{"compound": "hexagonal lanthanum sesquioxide", "system": "La-site vacancy (VLa), charge -2, spin 1/2, about Cs symmetry, nucleus: La with 8 O at 2.34 to 2.88 Å, 2.75 Å from the atom with the most spin", "method": "r2SCAN on HSE06 geometries", "remark": "this charge is never the stable one; the state is in doubt; the isotropic part lacks core polarization", "isotropic part of the ¹³⁹La hyperfine tensor [MHz]": -21.2, "lanthanum-139 axial hyperfine parameter b (with A∥ = a + 2b) [MHz]": -1.43}